First-principles data

We ran HSE06 on Sc2VPO8 (space group I-4m2) and found that its cell length a is 6.710 Å, its cell parameter along the c axis is 5.939 Å, its theoretical density is 3.724 g/cm3, its average nearest-neighbor distance is 1.705 Å, its shortest center-to-vertex distance in the V coordination polyhedron is 1.688 Å and its maximum distance from V to its first-shell neighbors is 1.688 Å.

When In5GaAs3Sb3 (space group Pmm2) (-0.75% biaxial strain in the (100) plane) is calculated with PET-OMat-S (machine-learned potential), the cell volume per atom is 31.6 Å³ per atom.

We ran PBEsol on LaNbO4 (space group I41/amd) (on the lattice of LuNbO4) and found that its C11 is 350.9 GPa, its C12 is 140.7 GPa, its C13 is 162.2 GPa, its C33 is 404.9 GPa and its C44 is -0.25 GPa.

When CsAlAsH (space group P3m1) ((0001) in-plane biaxial strain of +2.4%) is calculated with HSE06, the me* is 0.18 mₑ.

When BaRa2Al3Si3H3 (space group R3) is calculated with r2SCAN, the bulk modulus K is 52 GPa.

When Co4NiAl3 (space group P4mm) is calculated with PET-OMat-S (machine-learned potential), the formation energy from the elements is -0.27 eV per atom.

We ran HSEsol on intermetallic CsSrBi (space group P4/nmm) (at 2 GPa) (remark: doubtful) and found that its orientationally averaged effective hole mass (harmonic average) is 0.881 mₑ.

When famatinite Cu3SbS4 (+1.6% uniaxial strain parallel to [110]) is calculated with PBEsol, the density of states within about 0.2 eV of the Fermi energy is 0.263 states/eV per atom, the ΔE vs. the undeformed cell is 1.094 meV atom⁻¹ and the axial stress under uniaxial loading (tensile positive) is 1.179 GPa.